Computed values

When the PrPdSn(10-10) surface (space group P-62m) is calculated with DFT (r2SCAN), the surface energy is 1.20 J/m2.
We ran DFT (r2SCAN) on the (331) surface of NdIr2 (space group Fd-3m) and found that its surface energy is 1.94 J/m2.
When the Hf7WO16(10-1) surface (space group P1) is calculated with DFT (r2SCAN) (remark: may be polar), the surface energy is 1.45 J/m2.
We ran DFT (r2SCAN) on the Sr5Ga6O14(111) surface (space group P21/c) and found that its surface energy is 0.98 J/m2.
When the CuAl2-type Ta2Ni(321) surface (no spin) is calculated with DFT (r2SCAN), the surface energy is 2.96 J/m2.
We ran DFT (PBEsol) on the Tl2PbBi(110) surface (space group P4mm) and found that its surface energy is 0.35 J/m2.
We ran r²SCAN+rVV10 on the ordered TlSe0.5S0.5(010) surface (space group Fmmm) and found that its surface energy is 0.31 J/m2.
When the Y2ThCo(031) surface (space group Pnma) is calculated with DFT (r2SCAN), the surface energy is 1.06 J/m2.
When the Ba3PdZn2(201) surface (space group Pnma) is calculated with DFT (r2SCAN), the surface energy is 0.40 J/m2.
We ran DFT (r2SCAN) on the NbW7(101) surface (space group P4/mmm) and found that its surface energy is 3.75 J/m2.
We ran DFT (r2SCAN) on the ordered BeGeAs0.5P1.5(20-1) surface (space group C2) and found that its surface energy is 1.13 J/m2.
We ran DFT (PBEsol) on the fluorite-type CoSi2(110) surface (no spin) and found that its surface energy is 2.01 J/m2.
We ran DFT (r2SCAN) on the (112) surface of Na2Cu4In3 (space group C2/m) and found that its surface energy is 0.24 J/m2.
We ran r²SCAN+rVV10 on the Zn3In2Te6(10-2) surface (space group C2) and found that its surface energy is 0.46 J/m2.
We ran DFT (r2SCAN) on the (031) surface of Li3Sr2Ge5 (space group Ibam) and found that its surface energy is 0.62 J/m2.
We ran DFT (r2SCAN) on the (103) surface of Bi12MnIn3O28 (space group P1) (remark: may be polar) and found that its surface energy is 0.63 J/m2.